Task: estimate the RPBE-D3(0) on r²SCAN+rVV10 geometries result for freestanding single-vacancy graphene (one C removed) with one S atom on it (remark: barely checked against measurements).
Answer: change in adsorption energy from the pristine sheet to the deepest site, negative if more strongly bound -6.08 eV

Task: estimate the RPBE-D3(0) on r²SCAN+rVV10 geometries result for one C atom on free-standing graphene with a single C vacancy (remark: barely checked against measurements).
Answer: change in adsorption energy from the pristine sheet to the deepest site, negative if more strongly bound -13.85 eV